Simulation summary

Task: estimate the r2SCAN result for Rh2InGa (P4/mmm).
Answer: volume 15.0 Å³ per atom

Task: estimate the r2SCAN result for hexagonal In6Ni6Ho6H (P-6, hexagonal) (no spin).
Answer: energy of formation -0.58 eV per atom

Q: What does r2SCAN give for orthorhombic Nb3GeC(130) surface (Cmcm, orthorhombic)?
A: The adsorption energy of H by r2SCAN is -1.092 eV.

Task: estimate the the study of a defect in HSE06 (with r2SCAN's lattice and size correction) result for a H interstitial in bixbyite In2O3 (Ia-3, cubic).
Answer: formation energy of interstitial H⁺ at the valence-band top, from H2 gas, by HSE06 -1.90 eV

Task: estimate the r2SCAN+rVV10 result for B (Pnnm).
Answer: density 2.58 g/cm³, energy above competing phases 26 meV/atom and cohesive energy 6.28 eV/atom
As measured, it has a density of 2.52 g/cm³ (γ (orthorhombic)). As measured, B (β-rhombohedral, R-3m) has a cohesive energy of 137 kcal/mol (heat of sublimation at 298 K).

Task: estimate the r2SCAN+rVV10 result for Ga2TeSe2 (Cc).
Answer: density 5.30 g/cm³, energy above competing phases 40 meV/atom and cohesive energy 3.35 eV/atom

Q: What does r2SCANh give for monoclinic Nb8Sn7BeO28 (C2, monoclinic) (no spin)?
A: The energy of formation is -2.30 eV per atom.

Q: What does HSE06 give for cubic TaAg3Se4 (P-43m, cubic)?
A: The theoretical least direct gap is 2.95 eV.

Task: estimate the r2SCAN+rVV10 result for tetragonal ordered HgTe0.8S0.2 (I-4, tetragonal).
Answer: bulk modulus 46 GPa

Q: What does r2SCAN give for NaNdTiO4 (P-421m)?
A: The volume is 12.9 Å³ per atom.

Task: estimate the r2SCAN result for the (100) surface of HfZnAl (Cmmm).
Answer: surface energy 1.65 J/m²

Task: estimate the r2SCANh result for monoclinic Ga7InAg8O16 (C2/m, monoclinic).
Answer: volume 12.2 Å³ per atom